| compound | system | theory | remark | result |
|---|---|---|---|---|
| silicon dangling bond with two Si neighbors and one O neighbor, near the interface between Si(001) and HfSiO4 | 0.6 Å into the Si from interface 2, the lower (001) face of Si against HfSiO4, total charge +1, reaction: Si-H → bare Si + H in a nearby bond | r2SCAN | one path at one site in one model; the products have a lower arrangement; only H's modes are counted; the same calculation in HSE06 missed its lab check | ZPE correction to the forward barrier (H) -0.064 eV; ZPE correction to the forward barrier (D) -0.045 eV; change in reverse barrier height due to zero-point energy, H case -0.051 eV; ΔZPE of the reverse barrier with deuterium -0.036 eV; ΔE_ZPE (reaction, H) -0.013 eV; change in reaction energy due to zero-point energy, deuterated -0.009 eV |
| beta-Ga2O3 | As substituting for Ga, uncharged, at the octahedral gallium position | HSE06 (partly with r2SCAN force constants) + T-matrix | not checked against measurements | lowest phonon scattering resonance frequency (sharp or broad) from phase-shift analysis 6.2 THz |
| bare ZrN(100) | ordered monolayer of the amine C12H27N (R-NH2 → RNH2*, R = dodecyl), 3.82 molecules per nm², 2 per cell | BEEF-vdW on rev-vdW-DF2 geometries | this kind of calculation missed its lab check; such changes were mostly too negative; its size may be too small, as electrons can leak through the layer | work-function modification Δϕ due to the coating -0.73 eV |
| α-cristobalite SiO2(101) with a single-silanol density of 4.9 nm⁻² | band of the C-H stretch of CH2 bonded to C and N (the lower in wavenumber of 2 such; one mode per cell) at the reacting site before the step O-Hf(NEtMe)(OH)2* + H2O → O-Hf(OH)3* + HNEtMe (earlier: Hf(NEtMe)4 binds at O-H and loses NEtMe as HNEtMe, then H2O replaces the grafted group's NEtMe with OH, releasing HNEtMe (twice)), 1.6 nm² per periodic cell | PBEsol | not checked against measurements | infrared intensity per cell for polarization perpendicular to the surface 74 km/mol |